Computed values

With NEVPT2, we obtain for ZnAl2O4 spinel in Fd-3m a Co²⁺ ⁴A_2 → ⁴T_1(F) transition energy of 0.99 eV and an E(⁴T_1(P)) of Co²⁺ of 2.56 eV.